neutral Ar atom interacting with a neutral Cd atom in vacuum, lowest electronic state found, classical scattering, repulsive part of the potential, vs. center-of-mass energy
functional: scalar-relativistic CCSD(T)
remark: not checked against measurements
momentum-transfer cross section (at 100 eV): 4.26 Å²
momentum-transfer cross section (at 300 eV): 2.52 Å²
momentum-transfer cross section (at 1000 eV): 1.34 Å²